DFT results

TaSi2 (P6222, no. 180), randomly distributed Ta vacancies, Ta-site fraction 37%, overall site fraction 12.2/100
functional: DFT (PBEsol)
typical nearest-neighbor distance d(Ta–Ta): 3.12 angstrom
typical interatomic distance from tantalum to the closest silicon atom: 2.57 angstrom
typical nearest-neighbor distance d(Si–Si): 2.50 angstrom